| formula | space group | system | method | distance from the V atom to its nearest neighbour, O (charge +3) [Å] | displacement of the V atom from the lattice site (charge +3) [Å] | distance from the V atom to its nearest neighbour, O (charge +2) [Å] | displacement of the V atom from the lattice site (charge +2) [Å] | distance from the V atom to its nearest neighbour, O (charge +1) [Å] | displacement of the V atom from the lattice site (charge +1) [Å] |
|---|---|---|---|---|---|---|---|---|---|
| ZnInGaO4 (indium gallium zinc oxide) | R3m | vanadium substituting for Zn | DD-RSH-CAM | 1.70 | 0.08 | 1.76 | 0.12 | 1.91 | 0.13 |